First-principles data

Crystal; System; Functional; Remark; Quadrupole coupling C_Q of ⁷¹Ga [MHz]
amorphous InGaZnO4; "Ga atom (bonded to 4 O; 2.99 Å from the defect) at an O vacancy holding two H (charge +2; as one H on metal and a hydroxyl; the missing O was bonded to 2 In, 1 Ga and 1 Zn; nearest metals In at 2.0 Å, Zn at 2.1 Å, Ga at 2.3 Å, In at 2.8 Å and Zn at 3.2 Å)"; LAK on r²SCAN geometries; "such values missed their lab check; a learned potential made the glass"; 20.4